Simulation summary

NbO₂ (space group P2₁/c, No. 14) / r2SCAN shifted to the HSE06 gap / static refractive index n(0): 3.03 / high-frequency relative permittivity: 9.19 / RI at 589 nm: 3.32 / birefringence Δn at long wavelengths: 0.307 / birefringence Δn at 589 nm: 0.494 / direct absorption edge (α = 1 μm⁻¹): 1.58 eV [measured: NbO2 (low-temperature tetragonal, I41/a): electronic permittivity = 7.4 (along c, 298 K, IR reflectance oscillator fit)]